Calculated properties

According to r2SCAN, Ir2RhTi4 (R-3m) has a field gradient Vzz (Rh) of -1.05 ×10²¹ V/m² and a field gradient's asymmetry (Rh) of 0.00.

At the r2SCAN level, ScCo4Si2 (P42/mnm) shows a reflectance (450 nm) of 56 %, a reflectance (550 nm) of 63 %, a reflectance (633 nm) of 62 % and a reflectance (650 nm) of 61 %.

According to HSE06, Cu2FSe (C2/m) has a calculated band gap of 0.00 eV.

At the HSE06 level, Fe2Nb5Se20V (Pm) shows a calculated band gap of 0.00 eV.

According to r2SCAN, RuPd3As2 (Ibam) has a colour CIELAB (L*) of 77, a colour CIELAB (a*) of 1, a colour CIELAB (b*) of 3 and a colour CIELAB (C*) of 4.

According to r2SCAN, AlGa (C2/m) has an electrons per atom (filled shells, Ga 4s) of 1.2, a band centre from the Fermi level (filled shells, Ga 4s) of -5.60 eV, an electrons per atom (filled shells, Ga 4p) of 2.0, a band centre from the Fermi level (filled shells, Ga 4p) of -4.60 eV, an electrons per atom (filled shells, Al 3p) of 1.9 and a band centre from the Fermi level (filled shells, Al 3p) of -4.83 eV.

At the r2SCAN level, Ba5GaMg4 (P4/mmm) shows an electrons per atom (filled shells, Ba 5p) of 6.0, a band centre from the Fermi level (filled shells, Ba 5p) of -14.20 eV, an electrons per atom (filled shells, Ga 4s) of 1.8, a band centre from the Fermi level (filled shells, Ga 4s) of -5.53 eV, an electrons per atom (filled shells, Ga 4p) of 2.8 and a band centre from the Fermi level (filled shells, Ga 4p) of -0.89 eV.

At the r2SCAN level, Nb2PZr (Cmcm) shows a states at the Fermi level of 0.41 per eV per atom.

At the r2SCAN level, Ag2BaS2 (P-3m1) shows a mean Bader charge (Ag) of 0.36 e, a mean Bader charge (Ba) of 1.43 e and a mean Bader charge (S) of -1.07 e.

According to r2SCAN, Be2Pa3Si4 (C2/m) has a reflectance (450 nm) of 52 %, a reflectance (550 nm) of 43 %, a reflectance (633 nm) of 43 % and a reflectance (650 nm) of 44 %.

At the r2SCAN level, AgIn6Sc5 (Immm) (remark: metallic, and in good metals electrons carry most of the heat) shows a bulk over shear modulus of 1.89, a longitudinal sound speed of 4.34 km/s, a transverse sound speed of 2.42 km/s, a mean sound speed of 2.69 km/s, a Debye temperature of 286 K and a minimum lattice thermal conductivity of 0.65 W/(m K).

According to r2SCAN, La4CuAu (Pnma) has a volume of 29.2 Å³ per atom.